Compound; Space group; Theory; B0 [GPa]
AgPt4La; F-43m, no. 216; PET-MAD-S 1.6 (machine-learned potential); 146
ScHg2AgSe4; I-42m, no. 121; GGA-PBEsol; 54
HgMgS2; Cm, no. 8; GGA-PBEsol; 56
Mo3WN4; Pmm2, no. 25; GGA-PBEsol; 381